Simulation summary

crystal & space group & case & method & result \\
\hline
ordered ZnS0.5Se0.5 & P3m1 & (11-20) surface plane, 7.7 Å film & DFT-LDA & calculated smallest direct gap 2.331 eV \\
ordered Cd0.5Hg0.5S & Pca2_1 & (100) surface plane, 10.8 Å film & HSE06@PBE & calculated band gap 1.92 eV \\